Simulation summary

Mg2Pt9Zn (P4/mmm) by r2SCAN → Mg-site Vzz 0.00 ×10²¹ V/m², Zn-site Vzz -0.02 ×10²¹ V/m²
rock-salt LiH by GW (G₀W₀@r2SCAN) → calculated direct band gap 5.51 eV, Z factor at the valence band edge 0.78, Z(CBM) 0.82
Y2PdIn8 (P4/mmm) by r2SCAN → stiffness matrix element C11 113 GPa, stiffness matrix element C12 37.1 GPa, stiffness matrix element C13 47.6 GPa, stiffness matrix element C33 110 GPa, stiffness matrix element C44 27.5 GPa, stiffness matrix element C66 27.8 GPa
rubidium copper chloride (Rb2CuCl5) (I4mm, no. 107) by r2SCAN+rVV10 → ⟨V_Bader⟩(Rb) 26.8 Å3, ⟨V_Bader⟩(Cu) 11.2 Å3, ⟨V_Bader⟩(Cl) 29.6 Å3
lanthanum gallium chloride (La3Ga4Cl) (I4/mcm, no. 140) by r2SCAN → calculated VBM–CBM gap 0.00 eV
intermetallic SrPtZn (P-6m2, no. 187) by r2SCAN → shear modulus μ 24.4 GPa, Young's modulus 65.2 GPa, Poisson ratio 0.33, calculated density 8.16 g/cm^3, hydrostatic bulk modulus 60.4 GPa, elastic anisotropy (universal index) 0.45
intermetallic BaSrMgZn (F-43m, no. 216) by r2SCAN → ⟨V_Bader⟩(Ba) 33.4 Å3, ⟨V_Bader⟩(Sr) 25.1 Å3, ⟨V_Bader⟩(Mg) 41.3 Å3, ⟨V_Bader⟩(Zn) 42.1 Å3
intermetallic Sr3Mg2In3 (Cmcm, no. 63) by r2SCAN → nearest-neighbour bond length d(Mg–In) 2.94 Å, nearest-neighbour bond length d(Sr–In) 3.50 Å